Calculated properties

formula, symmetry, case, method, remark, result, experiment
orthorhombic PtHfGe2, Pmn2_1, -, DFT (r2SCAN), -, unit-cell parameter a 3.804 Å; b-axis lattice constant 5.801 Å; unit cell dimension c 6.463 Å; calculated density 12.08 g/cc; avg. NN distance rNN 2.621 Å; shortest center-to-vertex distance in the Ge coordination polyhedron 2.585 Å, -
InAlO3, R32, -, SevenNet-l3i5 (machine-learned potential), without LO-TO splitting, highest optical phonon frequency at Γ 672 cm-1, -
Si2GeO6, C2, "+2.4% biaxial strain in the (001) plane, other dimensions held", B3LYP, -, computed band gap 6.94 eV, -
wurtzite cadmium selenide, -, uniaxially strained by +3% along [0001], PBE+D3, -, strain energy 4.054 meV per atom; uniaxial stress (tension positive) 1.661 GPa, -
rutile TiO2, P42/mnm, +3% biaxial strain in the (110) plane, hybrid DFT (HSE06), -, computed band gap 3.32 eV, "unstrained TiO2 (rutile, P42/mnm): band gap = 3.05 eV (crystalline)"
TiZrPTe2, -, "sheet, +4.8% uniaxial strain in its plane, at right angles to a shortest lattice vector, other dimensions held", rSCAN, -, DOS near EF (about ±0.2 eV) 0.384 states/eV per atom, -
orthorhombic ZrHfSi2O8, C222, uniaxially strained by -1% along [100], DFT (PBE), -, longest center-to-vertex distance in the Zr coordination polyhedron 2.192 Å; mean strain normal to the load axis 0.335 %, -
Ge4Si3C, Cm, -1.2% biaxial strain in the (001) plane, DFT (PBEsol), -, computed band gap 0.00 eV, -